r2SCAN + Boltzmann transport run on Ta3B4 in Immm, No. 71 (remark: this method missed its lab check) finished: phonon-limited electrical resistivity along a at 673 K = 21.3 micro-ohm cm, electrical resistivity due to phonon scattering at 673 K, current along b = 27.8 micro-ohm cm, phonon-limited electrical resistivity along c at 673 K = 30.7 micro-ohm cm, direction-averaged phonon-limited resistivity at 673 K = 26.0 micro-ohm cm